At the DFT-r2SCAN level, an O atom (bonded to 3 In and 1 Zn; 3.31 Å from the defect) at interstitial H (charge -1; as H on metal; nearest metals Ga at 1.8 Å, In at 1.9 Å, Zn at 3.0 Å, In at 3.4 Å and In at 3.4 Å) in amorphous In-Ga-Zn oxide (In:Ga:Zn = 3:1:1) (remark: such values missed their lab check; a learned potential made the glass; usually not the lowest form at this charge) shows a NQCC C_Q for ¹⁷O of -1.99 MHz and an asymmetry parameter η of the electric field gradient tensor of 0.13.

At the HSE06 on r²SCAN geometries level, an O atom (of a hydroxyl; neighbours Zn at 2.05 Å (which has 4 O), Ga at 2.08 Å (5 O), Zn at 2.15 Å (4 O); H at 0.978 Å; 0.98 Å from the defect) at interstitial H (charge +1; as a hydroxyl; nearest metals Zn at 2.4 Å, Ga at 2.4 Å, Zn at 2.4 Å, Ga at 2.6 Å and Zn at 3.0 Å) in amorphous gallium zinc oxide with an atomic Ga:Zn ratio of 1:1 (remark: such values missed their lab check; a learned potential made the glass) shows a NQCC C_Q for ¹⁷O of -5.67 MHz and an asymmetry parameter η of the electric field gradient tensor of 0.28.

According to HSE06 on r²SCAN geometries, an O atom (bonded to 2 In and 1 Ga; 3.20 Å from the defect) at an O vacancy (charge 0; the missing O was bonded to 3 In and 1 Ga; nearest metals In at 1.6 Å, In at 2.0 Å, Ga at 2.4 Å, In at 2.4 Å and In at 3.7 Å) in amorphous indium gallium oxide with an atomic In:Ga ratio of 1:1 (remark: such values missed their lab check; a learned potential made the glass) has a NQCC C_Q for ¹⁷O of 4.61 MHz.

According to HSE06 on r²SCAN geometries, an O atom (bonded to 2 In and 3 Zn at 2.14 to 2.35 Å) in amorphous indium zinc oxide with an atomic In:Zn ratio of 1:1 (defect-free, quenched sample 5) (remark: such values missed their lab check; a learned potential made the glass) has a NQCC C_Q for ¹⁷O of 1.85 MHz.

At the LAK on r²SCAN geometries level, an O atom (bonded to 1 In and 2 Ga; 2.95 Å from the defect) at an O vacancy holding one H (charge -1; as H on metal; the missing O was bonded to 1 In, 2 Ga and 1 Zn; nearest metals Ga at 1.7 Å, Zn at 2.1 Å, In at 2.3 Å, Ga at 2.6 Å and Ga at 3.4 Å) in amorphous mixed oxide of indium, gallium and zinc in the atomic proportions 1:4:1 (remark: such values missed their lab check; a learned potential made the glass; metals trap two of the electrons, and in HSE06 such forms are almost never as stable as charge +1; includes a lasting rearrangement of the glass) shows a NQCC C_Q for ¹⁷O of 5.81 MHz.

At the LAK on r²SCAN geometries level, an O atom (of a hydroxyl; neighbours Zn at 2.04 Å (which has 4 O), Zn at 2.05 Å (4 O), Zn at 2.12 Å (4 O); H at 0.979 Å; 0.98 Å from the defect) at interstitial H (charge +1; as a hydroxyl; nearest metals Zn at 2.3 Å, Zn at 2.4 Å, Ga at 2.5 Å, Zn at 2.5 Å and Zn at 2.5 Å) in amorphous gallium zinc oxide with an atomic Ga:Zn ratio of 1:2 (remark: such values missed their lab check; a learned potential made the glass) shows a NQCC C_Q for ¹⁷O of -5.58 MHz and an asymmetry parameter η of the electric field gradient tensor of 0.51.

At the LAK on r²SCAN geometries level, an O atom (bonded to 3 In and 1 Ga; 3.45 Å from the defect) at interstitial H (charge -1; as a hydroxyl; nearest metals In at 2.5 Å, In at 2.5 Å, In at 2.5 Å, Ga at 2.9 Å and Ga at 3.1 Å) in amorphous indium gallium oxide with an atomic In:Ga ratio of 1:2 (remark: such values missed their lab check; a learned potential made the glass; metals trap two of the electrons, and in HSE06 such forms are almost never as stable as charge +1; includes a lasting rearrangement of the glass; the sign means little, as η is near 1) shows a NQCC C_Q for ¹⁷O of -2.36 MHz.

At the HSE06 on r²SCAN geometries level, an O atom (bonded to 3 Ga at 1.83 to 1.94 Å) in amorphous gallium zinc oxide with an atomic Ga:Zn ratio of 2:1 (defect-free, quenched sample 6) (remark: such values missed their lab check; a learned potential made the glass) shows a NQCC C_Q for ¹⁷O of 6.46 MHz.

At the HSE06 on r²SCAN geometries level, an O atom (bonded to 2 Ga and 1 Zn; 2.53 Å from the defect) at an O vacancy holding two H (charge 0; as two H on metals; the missing O was bonded to 2 Ga and 1 Zn; nearest metals Ga at 1.7 Å, Ga at 1.9 Å, Zn at 2.0 Å, Ga at 3.0 Å and Ga at 3.2 Å) in amorphous Ga-Zn oxide (Ga:Zn = 5:1) (remark: such values missed their lab check; a learned potential made the glass) shows a NQCC C_Q for ¹⁷O of -2.26 MHz.

According to DFT-r2SCAN, an O atom (bonded to 2 In and 2 Zn; to 2 In and 1 Zn without the defect; 3.65 Å from the defect) at interstitial H (charge +1; as a hydroxyl; nearest metals Zn at 2.3 Å, Zn at 2.5 Å, In at 2.8 Å, In at 2.8 Å and In at 3.0 Å) in amorphous indium zinc oxide with an atomic In:Zn ratio of 1:3 (remark: such values missed their lab check; a learned potential made the glass; includes a lasting rearrangement of the glass) has a NQCC C_Q for ¹⁷O of 3.49 MHz and an asymmetry parameter η of the electric field gradient tensor of 0.39.

According to LAK on r²SCAN geometries, an O atom (bonded to 3 In and 1 Ga; 3.73 Å from the defect) at interstitial H (charge -1; as a hydroxyl; nearest metals Ga at 2.4 Å, Zn at 2.4 Å, In at 2.5 Å, In at 2.8 Å and Ga at 3.3 Å) in a-InGaZnO4 model prepared by cooling at 3 K/ps (remark: such values missed their lab check; a learned potential made the glass; it may ionize in a larger cell; metals trap two of the electrons, and in HSE06 such forms are almost never as stable as charge +1; includes a lasting rearrangement of the glass) has a NQCC C_Q for ¹⁷O of -1.86 MHz.

According to HSE06 on r²SCAN geometries, an O atom (bonded to 4 In; to 3 In without the defect; 2.48 Å from the defect) at interstitial H (charge -1; as H on metal; nearest metals In at 1.8 Å, In at 2.0 Å, In at 2.9 Å, In at 3.1 Å and In at 3.1 Å) in amorphous In2O3 (remark: such values missed their lab check; a learned potential made the glass; usually not the lowest form at this charge; includes a lasting rearrangement of the glass) has a NQCC C_Q for ¹⁷O of -2.01 MHz.